Computed values

Task: estimate the r²SCAN on PBEsol geometries result for Zr on Mo's site at the 1/2⟨111⟩ screw dislocation in Mo [Im-3m] (Burgers vector 1/2⟨111⟩, line along ⟨111⟩, one defect per 8.1 Å of line) (remark: this method missed its lab check in other metals).
Answer: dislocation binding energy Eb (Eb > 0 means attraction) 0.18 eV